| Crystal | Space group | Case | Method | Result |
|---|---|---|---|---|
| cubic Rb3MnH6 (rubidium manganese hydride) | Fm-3m | - | r²SCAN | theoretical minimum direct energy gap 0.41 eV |
| tetragonal NbMnGe (niobium manganese germanide) | P4/nmm | - | r2SCAN + SOC | anisotropy constant K 1.09 MJ/m³; anisotropy energy E_ani 0.30 meV per magnetic atom; μ₀H_a 4.4 T; hardness parameter κ 1.89; upper bound on (BH)_max 76 kJ/m³ |
| orthorhombic Y2AuGe (yttrium gold germanide) | Amm2 | gold-197 Mössbauer spectra | r²SCAN | quadrupole splitting (QS) at the Au site -1.17 mm/s; electric field gradient (EFG) Vzz at gold nuclei -10.6 ×10²¹ V/m²; gold electric field gradient (EFG) asymmetry parameter 0.51 |
| tetragonal Cr-Co-Ni compound CrCo4Ni | P4/mmm | - | r2SCAN + SOC | anisotropy constant K 0.15 MJ/m³; anisotropy energy E_ani 0.012 meV per magnetic atom; μ₀H_a 0.29 T; hardness parameter κ 0.33; upper bound on (BH)_max 241 kJ/m³ |